compound	case	theory	remark	result
N on O's site in amorphous In-Ga-Zn oxide (In:Ga:Zn = 1:1:4)	Fermi level at the conduction band minimum, against ½N2 and ½O2	HSE06 (relaxed in HSE06)	a learned potential made the glass; not checked against measurements, and a related check on crystals missed	σ of the defect formation energy E^f over all sampled sites for q = +1 0.37 eV
one H captured at an O vacancy in the amorphous phase of In2O3 (cells of 150 atoms)	Fermi level at E_c, μ referenced to ½E[O2] and ½E[H2]	HSE	a learned potential made the glass; not checked against measurements	σ of the defect formation energy E^f over all sampled sites for q = +1 0.28 eV
F interstitial in amorphous Ga-Zn-O (Ga:Zn = 1:2)	Fermi energy at E_C, chemical potential set by ½F2	HSE06 (relaxed in HSE06)	a learned potential made the glass; not checked against measurements	σ of the defect formation energy E^f over all sampled sites for q = -1 0.28 eV
an O vacancy holding one H in amorphous In-Si oxide (In:Si = 5:1)	Fermi level at the conduction band minimum, against ½O2 and ½H2	DD-PBE0	a learned potential made the glass; not checked against measurements	σ of the defect formation energy E^f over all sampled sites for q = +1 0.42 eV
substitutional Cl at the O site in low-density amorphous InGaZnO4 (ρ = 5.24 g/cm³)	Fermi level at E_c, μ referenced to ½E[Cl2] and ½E[O2]	HISS	a learned potential made the glass; not checked against measurements	σ of the defect formation energy E^f over all sampled sites for q = +1 0.29 eV
O-site vacancy in 9:1 In:Sn amorphous oxide (cation atomic ratio)	Fermi energy at E_C, chemical potential set by ½O2	HISS	a learned potential made the glass; not checked against measurements; some of its traps are shallow in r2SCAN, and may ionise in a larger cell; at some sites another trap is over 1 eV lower	σ of the defect formation energy E^f over all sampled sites for q = 0 0.52 eV
nitrogen substituting for oxygen in amorphous gallium zinc oxide with Ga:Zn = 2:1	Fermi level at E_c, μ referenced to ½E[N2] and ½E[O2]	HSE06 (relaxed in HSE06)	a learned potential made the glass; not checked against measurements, and a related check on crystals missed	σ of the defect formation energy E^f over all sampled sites for q = +1 0.34 eV; σ of the defect formation energy E^f over all sampled sites for q = 0 0.18 eV; σ of the defect formation energy E^f over all sampled sites for q = -1 0.34 eV
interstitial F in amorphous In-Ga-Zn oxide (In:Ga:Zn = 2:3:1)	Fermi level at the conduction band minimum, against ½F2	HSE06 (relaxed in HSE06)	a learned potential made the glass; not checked against measurements	σ of the defect formation energy E^f over all sampled sites for q = -1 0.28 eV
Cl interstitial in amorphous In-Ga-Zn-O (In:Ga:Zn = 5:1:3)	Fermi energy at E_C, chemical potential set by ½Cl2	HISS	a learned potential made the glass; not checked against measurements	σ of the defect formation energy E^f over all sampled sites for q = -1 0.69 eV
O-site vacancy in 5:1 In:Nb amorphous oxide (cation atomic ratio)	Fermi energy at E_C, chemical potential set by ½O2	HISS	a learned potential made the glass; not checked against measurements; single trapped electrons weren't searched, and may be lower in hybrids; some of its traps are shallow in r2SCAN, and may ionise in a larger cell; at some sites another trap is over 1 eV lower	σ of the defect formation energy E^f over all sampled sites for q = 0 0.75 eV
hydrogen-occupied oxygen vacancy (one H) in a-In-Ga-Mg-O, metal atomic ratio In:Ga:Mg = 1:1:1	Fermi level at E_c, μ referenced to ½E[O2] and ½E[H2]	DD-PBE0	a learned potential made the glass; not checked against measurements	σ of the defect formation energy E^f over all sampled sites for q = +1 0.44 eV
V_O+H complex in a-GaSnO with Ga:Sn = 1:1	Fermi level at E_c, μ referenced to ½E[O2] and ½E[H2]	HISS	a learned potential made the glass; not checked against measurements	σ of the defect formation energy E^f over all sampled sites for q = +1 0.31 eV
an O vacancy in amorphous In-Sc oxide (In:Sc = 5:1)	Fermi level at the conduction band minimum, against ½O2	HISS	a learned potential made the glass; not checked against measurements; at some sites another trap is over 1 eV lower	σ of the defect formation energy E^f over all sampled sites for q = 0 0.68 eV
V_O+H complex in a-InTaO with In:Ta = 5:1	Fermi level at E_c, μ referenced to ½E[O2] and ½E[H2]	DD-PBE0	a learned potential made the glass; not checked against measurements; single trapped electrons weren't searched, and may be lower in hybrids; at some sites another trap is over 1 eV lower	σ of the defect formation energy E^f over all sampled sites for q = -1 0.64 eV
hydrogen-occupied oxygen vacancy (one H) in a-Ga-Sn-Zn-O, metal atomic ratio Ga:Sn:Zn = 1:2:4	Fermi level at E_c, μ referenced to ½E[O2] and ½E[H2]	HISS	a learned potential made the glass; not checked against measurements; some of its traps are shallow in r2SCAN, and may ionise in a larger cell; at some sites another trap is over 1 eV lower	σ of the defect formation energy E^f over all sampled sites for q = -1 0.40 eV
hydrogen-occupied oxygen vacancy (one H) in a-In-Ga-Sn-O, metal atomic ratio In:Ga:Sn = 4:1:1	Fermi level at E_c, μ referenced to ½E[O2] and ½E[H2]	HSE06 (relaxed in HSE06)	a learned potential made the glass; not checked against measurements	σ of the defect formation energy E^f over all sampled sites for q = +1 0.37 eV